DFT results

- AsCoSc2 (001) surface (space group #59): r2SCAN γ_surf 0.7 J/m2
- InNb10O40ReSr8Tl4 (space group #83): r2SCAN mean atomic volume 15 Å^3/atom
- CaHfO6Sr3 (space group #167): r2SCAN B_0 100 GPa
- In2MgN4Sn (230) surface (space group #7): r²SCAN+rVV10 (remark: may be polar) γ_surf 1.8 J/m2
- W3Te4 (space group R-3): r²SCAN+rVV10 mean atomic volume 26 Å^3/atom
- AlF7Hf (space group #14): r2SCAN formation energy from the elements -4.0 eV atom⁻¹
- O3TlU (space group #221): r2SCAN formation energy from the elements -2.8 eV atom⁻¹
- Pd3Pb3Bi4 (space group I4/m): r²SCAN+rVV10 mean atomic volume 26 Å^3/atom
- alpha-AsLiO6U (space group #2): r²SCAN+rVV10 mean atomic volume 14 Å^3/atom
- La10O3Si8 (space group #191): r2SCAN computed electronic band gap 0.0 eV
- Co2Li2Mo2NaSc4W3 (space group #123): PBEsol (remark: the magnetic order is undecided) magnetization M 0.0 μB/atom
- LaBeB3O7 (space group Pc), (110) surface: r2SCAN γ_surf 1.3 J/m2